[HSE] missing oxygen atom in amorphous In-Si oxide with an In-to-Si atomic ratio of 14:1, 3-site average, 2 In + 1 Si around O (remark: a learned potential made the glass; probably too shallow; leaves out levels buried in the valence band; some of its traps are shallow in r2SCAN, and may ionise in a larger cell): Ed − EC (filled KS defect level), q = 0 = -1.15 eV
[DD-PBE0] missing oxygen atom in amorphous Sn-Zn oxide with an Sn-to-Zn atomic ratio of 1:2, averaged over sites (remark: a learned potential made the glass; leaves out levels buried in the valence band, so may be too shallow; some of its traps are shallow in r2SCAN, and may ionise in a larger cell): Ed − EC (filled KS defect level), q = 0 = -2.14 eV